Computed values

[r²SCAN+rVV10] InGaZnO4 (amorphous, surface OH: 6.9 nm⁻²), band of the O-H stretch of weakly hydrogen-bonded OH bonded to Ga and W (one mode per cell) at the reacting site before the step O-H* + O-WF5* → (O)2WF4* + HF (earlier: WF6 binds at O-H and loses F as HF), cell area 1.2 nm² (remark: such values missed their lab check in r2SCAN+rVV10; one small patch, and a learned potential made the glass; rough for a hydrogen-bonded group): anharmonic wavenumber (Morse estimate) = 3449 cm-1